{"compound": "ordered Hf0.5Zr0.5O2", "space_group": "Pc, no. 7", "system": "nitrogen interstitial (N_{i}), total magnetization (μB): 1 for q = -2, 0 for q = -3", "method": "r²SCAN", "remark": "one charge is never the lowest (negative U); the same atoms are lower as another defect; the host also self-traps holes; such values missed their lab check", "emission FWHM at 0 K for hole capture in charge state -3 [eV]": 0.50}
{"compound": "cubic yttrium oxide", "system": "titanium substitutional on yttrium (TiY), 6-fold O-coordinated Y site, mean distance 2.28 Å, total magnetic moment 1 μB for q = 0 and 2 μB for q = -1", "method": "HSE06", "remark": "the host also self-traps holes; such values missed their lab check", "emission FWHM at 0 K for hole capture in charge state -1 [eV]": 0.63}